Calculations on S on the Si site at the (114)[1-10] symmetric tilt grain boundary in C11b WSi2 (solute coverage of one atom per 0.82 nm²) with DFT-r2SCAN (remark: not checked against measurements) yield a free-surface segregation energy from a substitutional site in bulk WSi2 (negative if bound) (solute at its most stable site on either fracture surface) of -3.25 eV. Calculations on Ru_Si substitutional defect at the coincidence-site interface of tetragonal-phase WSi2(110) and Ti-terminated TiN(111) (interfacial solute density of one atom per 0.71 nm², 4:9 surface cells in coincidence at 0.2°, TiN side strained by 1.2% and 0.4%) with DFT-r2SCAN (remark: not checked against measurements; an idealized interface, with no sites tried inside the TiN; the conductor would break within itself first) yield a free-surface segregation energy from a substitutional site in bulk WSi2 (negative if bound) (solute on the TiN fracture surface) of -1.70 eV.